{"compound": "a rearranged form of bare monoclinic ZrO2(001), after adsorbing 0.9 HBr per nm²", "system": "1.07 nm² cell", "method": "RPBE//r2SCAN+rVV10", "ΔE_vac vs. the unmodified surface (referenced to the potential deep in the slab) [eV]": -0.21}
{"compound": "amorphous In-Ga-Zn oxide (In:Ga:Zn = 1:4:1)", "system": "O atom (bonded to 2 Ga and 1 Zn; 3.79 Å from the defect) at an O vacancy (charge 0; the missing O was bonded to 3 Ga; nearest metals Ga at 1.2 Å, Ga at 1.7 Å, Ga at 3.0 Å, Zn at 3.1 Å and Ga at 3.5 Å)", "method": "LAK on r2SCAN geometries", "remark": "such values missed their lab check; a learned potential made the glass", "¹⁷O quadrupolar coupling constant C_Q [MHz]": 4.82}
{"compound": "amorphous ternary oxide containing gallium and zinc in a mole ratio of 1 to 2", "system": "O atom (bonded to 1 Ga and 3 Zn; 3.66 Å from the defect) at interstitial H (charge +1; as a hydroxyl; nearest metals Zn at 2.2 Å, Ga at 2.5 Å, Zn at 2.5 Å, Zn at 2.9 Å and Ga at 3.0 Å)", "method": "HSE06 on r2SCAN geometries", "remark": "such values missed their lab check; a learned potential made the glass; the sign means little, as η is near 1", "¹⁷O quadrupolar coupling constant C_Q [MHz]": -3.75}
{"compound": "ordered Hf₀.₅Zr₀.₅O₂", "space_group": "Pc", "system": "lanthanum-yttrium pair (LaZr–YZr), polar orthorhombic phase, Hf and Zr in alternate (001) planes, charge -1, spin 1/2, about C1 symmetry, nucleus: Hf with 7 O at 2.03 to 2.26 Å, 2.06 Å from the atom with the most spin", "method": "PBEsol on HSE06 geometries", "remark": "this charge is never the stable one; the isotropic part lacks core polarization", "isotropic component of the ¹⁷⁷Hf hyperfine tensor [MHz]": -18.1, "axial part (A∥ − A_iso)/2 of the ¹⁷⁷Hf hyperfine tensor [MHz]": -0.60}
{"compound": "CO₂ on the (101) face of Al/Cu-terminated θ-CuAl₂", "method": "rev-vdW-DF2", "remark": "this method missed its lab check", "adsorbate binding energy (negative = attractive) [eV]": -0.74, "formation energy w.r.t. H₂O(g) + CH₄(g) + H₂(g) [eV]": 1.24}
{"compound": "amorphous InGaZnO4 of low density (4.75 g/cm³)", "system": "O atom (bonded to 2 In and 1 Ga; 3.32 Å from the defect) at an O vacancy holding one H (charge +1; as H on metal; the missing O was bonded to 2 In and 1 Ga; nearest metals Ga at 1.7 Å, In at 2.2 Å, In at 2.3 Å, Ga at 3.0 Å and Zn at 3.1 Å)", "method": "r²SCAN", "remark": "such values missed their lab check; a learned potential made the glass; the sign means little, as η is near 1", "¹⁷O quadrupolar coupling constant C_Q [MHz]": -4.45, "quadrupole asymmetry parameter η": 0.99}
{"compound": "ordered In₀.₂₅Al₀.₇₅As", "space_group": "P-43m", "system": "cobalt atom occupying an indium lattice site (CoIn), an ordered alloy, with the pure elements as reservoirs", "method": "rev-vdW-DF2 with HSE06 band edges", "remark": "not checked against measurements", "formation energy ΔE_f with the Fermi level at the center of the bandgap [eV]": 1.47, "equilibrium charge state for a mid-gap Fermi level [e]": -1}
{"compound": "gas-phase reaction HfCpCl3 + Si(OH)(OSiH3)3 → Hf(OH)Cl3 + Si(OSiH3)3(cyclo[CHCHCHCHCH])", "system": "second reactant: a molecular model of a lone silanol; surface modeled: silica", "method": "ωB97X-D3(BJ)", "length of the newly formed Hf–O bond in the first product [Å]": 1.89, "MBO(Hf–O) for the new bond in the first product": 1.14, "partial atomic charge (Hirshfeld) on Hf in product 1 [e]": 0.72, "r(Si–C) for the bond formed in the second product [Å]": 1.87, "Mayer bond order of the new Si-C bond in the second product": 0.98, "Hirshfeld (stockholder) charge on the reaction-centre Si of the second product [e]": 0.56}
{"compound": "uncovered (110) face of tungsten", "system": "In atom (in C2H6In; bonded to 2 C, and to 4 W of the surface) of the adsorbed product of the step InMe3 → InMe2* + Me*, coverage 0.88 per nm²", "method": "PBEsol ΔSCF on r2SCAN+rVV10 geometries", "remark": "not checked against measurements; the product may have lower forms", "work-function-corrected In 3d5/2 core-level shift relative to In bonded to 3 C in gaseous InMe3 (adsorbate-free surface Φ added) [eV]": -2.09}
{"compound": "MgAl2O4 spinel", "space_group": "Fd-3m", "system": "Nb on Al's site", "method": "r2SCAN with HSE06 band edges", "remark": "such peaks were too low in GaN", "peak emission energy E_em for electron capture at charge +2 (if radiative) [eV]": 2.53}
{"compound": "P-3m1 hexagonal La₂O₃ (0001) film, free-standing, 6 cation layers", "system": "indexed on a 3.9 × 3.9 × 6.1 Å cell, 2×2 cell, bare", "method": "r2SCAN+rVV10", "remark": "not checked against measurements; the k-mesh can miss a band edge", "electron affinity (EA) based on the bulk conduction band edge, averaged over the top and bottom surfaces [eV]": 1.43}
{"compound": "reaction Mo(CH2CHCH2)Cp(CO)2* → Mo(CH2CCH2)Cp(CO)2* + H* on Mo(321) precovered with 6.6 CO per nm²", "system": "1.67 nm² cell", "method": "harmonic transition-state theory on optB88-vdW//rev-vdW-DF2", "remark": "the same calculation in rev-vdW-DF2 missed its lab check on clean surfaces' barriers; an adsorbate's ring lies on the surface, and has nearly left its metal; the barrier may be far too high, as the path may not begin at the reactant's lowest pose; may be too fast, as any rise to the separated fragments isn't counted", "lg(k_fwd/s⁻¹) at 200 °C": 5.7, "lg(k_fwd/s⁻¹) at 300 °C": 7.0, "lg(k_fwd/s⁻¹) at 400 °C": 7.9}
{"compound": "a-In–Ga–Zn–O with cation ratio In:Ga:Zn = 3:2:1", "system": "Ga atom (bonded to 5 O; 3.70 Å from the defect) at an O vacancy holding one H (charge +1; as H on metal; the missing O was bonded to 2 In and 1 Ga; nearest metals Ga at 1.8 Å, In at 2.2 Å, In at 2.3 Å, In at 3.6 Å and Ga at 3.7 Å)", "method": "LAK on r2SCAN geometries", "remark": "such values missed their lab check; a learned potential made the glass", "⁷¹Ga quadrupole coupling constant (C_Q) [MHz]": 15.7}
{"compound": "amorphous ternary oxide containing indium and zinc in a mole ratio of 1 to 3", "system": "In atom (bonded to 5 O; 3.97 Å from the defect) at interstitial H (charge -1; as H on metal; nearest metals Zn at 1.6 Å, Zn at 1.7 Å, In at 3.0 Å, Zn at 3.0 Å and In at 3.1 Å)", "method": "HSE06 on r2SCAN geometries", "remark": "such values missed their lab check, which had only other elements; a learned potential made the glass; the structure isn't a minimum in HSE06; usually not the lowest form at this charge", "¹¹⁵In NQCC (C_Q) [MHz]": 109}
{"compound": "Cl/Rh(100) with 3.5 Cl atoms nm⁻² adsorbed on the originally clean surface", "system": "reaction HCl(g) → Cl(surface) + 1/2 H2(g), 1.15 nm² cell", "method": "RPBE//r2SCAN+rVV10", "remark": "r2SCAN+rVV10 missed its lab check", "ΔE_r averaged over coverage from 0 to this value [eV]": -0.90}
{"compound": "TaSi₂ (tantalum disilicide)", "space_group": "P6₂22", "system": "chromium atom occupying a silicon lattice site (CrSi), rich limits set by the pure elements or spontaneous vacancies, ignoring other compounds", "method": "RPBE on r2SCAN geometries", "remark": "not checked against measurements", "solution energy of Cr under Ta-rich conditions, relative to bulk Cr [eV]": 0.87, "solution energy of Cr under Si-rich conditions, relative to bulk Cr [eV]": 1.54}